formula & case & theory & remark & result \\
\hline
β-silicon nitride & $\mathrm{Mg_{i}}$ defect & r²SCAN & a lower state may be missing & number of unpaired spins in charge state +2 0.0; number of unpaired spins in charge state +1 1; number of unpaired spins in charge state 0 0.0; m$_{loc}$(Mg), q = +1, PAW-sphere projection 0.19 Bohr magnetons \\
gamma-TiCu & Fuchs–Sondheimer p = 0, no grain-boundary scattering, averaged over orientations & RPBE + a Boltzmann size-effect model & not checked against measurements; its bulk resistivity comes from a calculation that missed its lab check & ρ(295 K) of a square wire, w = h = 5 nm 42.4 μΩ-cm; ρ(295 K) of a square wire, w = h = 10 nm 30.5 μΩ-cm; ρ(295 K) of a square wire, w = h = 20 nm 24.6 μΩ-cm; ρ(295 K) of a square wire, w = h = 50 nm 21.4 μΩ-cm \\